Calculated properties

gaseous TaO(OH)3, name: trihydroxooxotantalum
functional: G0W0@ωB97X-D3(BJ)//ωB97X-D3(BJ)
remark: not checked against measurements
negative of the energy of occupied level 7 relative to vacuum, counted from the highest, degenerate levels grouped: 31.1 eV

wurtzite aluminum nitride (P6_3mc, #186), complex of an Al vacancy and a Sc-on-Al substitution, net spin 3 μB at charge 0 and 2 μB at charge -1
functional: HISS
remark: the spin is unsure
ΔQ in the one-dimensional configuration coordinate diagram (0/-1): 1.86 amu^½ Å
largest shift in atomic position between the relaxed 0 and -1 charge states: 0.17 Å

InAlP2 (P-4m2, #115), Re-on-Al substitution
functional: DD-RSH-CAM
no-phonon line energy for electron trapping by the defect in charge state +1: 1.60 eV
Franck–Condon relaxation energy on electron trapping by the +1 charge state: 0.11 eV
emission peak energy for radiative electron capture in charge state +1: 1.49 eV
PL FWHM (300 K, electron capture, initial charge +1): 0.17 eV

bixbyite In2O3 (Ia-3), F on O's site next to a vacancy of In, on the In site with 6 O neighbours at a mean 2.19 Å, net spin 1 μB at charge -1 and 0 μB at charge -2
functional: DD-r2SCAN
remark: one charge is never the lowest (negative U); such values missed their lab check
vertical absorption energy for exciting an electron from the defect at charge -2 to the conduction band: 2.44 eV

H/GaN(0001), reaction B(C2H5)3(g) + H* → B(C2H5)2* + C2H6(g) (exchange with a surface group; the molecule's C atom bonds to the surface group's H atom, and the rest of the molecule stays on the surface) at a surface Ga atom, H on three top atoms in four, 1.05 nm² cell
functional: r2SCAN+rVV10
remark: not checked against measurements
precursor-state adsorption energy before reaction (negative = bound): -0.68 eV
energy of reaction between isolated reactants and isolated products: 0.30 eV
reaction energy ΔE, separated reactants → adsorbed products (before desorption): -0.23 eV
energy of desorption of the gaseous product: 0.53 eV

diamond cubic silicon (Fd-3m, #227), complex of H in an interstitial position and Te on a lattice site, in its lowest form at each charge
functional: DFT-HSE06
hydrostatic strain-induced shift in formation energy for charge state q = +1 at ΔV/V = -1.5%, with EF at the valence band maximum: 146 meV
hydrostatic strain-induced shift in formation energy for charge state q = +1 at ΔV/V = +1.5%, with EF at the valence band maximum: -144 meV
change in defect formation energy at -2% biaxial strain in the (001) plane, most favorable orientation, charge state +1, Fermi level at the VBM: 331 meV
change in defect formation energy at +2% biaxial strain in the (001) plane, most favorable orientation, charge state +1, Fermi level at the VBM: -81 meV
formation enthalpy change of the defect in charge state +1 with uniaxial loading along [110] to -1% strain, preferred orientation, Fermi energy at the valence-band edge: 118 meV
formation enthalpy change of the defect in charge state +1 with uniaxial loading along [110] to +1% strain, preferred orientation, Fermi energy at the valence-band edge: -31 meV

cubic indium(III) arsenide (F-43m, #216), Mn-on-In substitution, charge -1, 5 unpaired electrons, no free-carrier scattering
functional: r2SCAN + T-matrix and Boltzmann transport
remark: this method missed its lab check on dopants that give free carriers; the defect's scattering is probably a little low; leaves out scattering by the defect's spin or reorientation; the change in the bonds probably reaches beyond the atoms calculated; the host's gap nearly or wholly closes in this functional
defect concentration nd that lowers κL by 10% at 300 K: 2.8e+19 per cm³
defect concentration nd that lowers κL by 50% at 300 K: 4.6e+20 per cm³

Ga on Al's site near the interface of Al2O3 on cation-terminated In0.5Ga0.5As(001), 2.0 Å into the amorphous Al2O3 from interface 2, the lower cation-terminated (001) face of In0.5Ga0.5As against Al2O3, at a site bonded to 4 O
functional: DFT-HSE06
remark: one site in one model; shallow levels aren't counted; includes a wider rearrangement of the stack
stable charge from the valence band maximum to the conduction band minimum of In0.5Ga0.5As: 0.00 e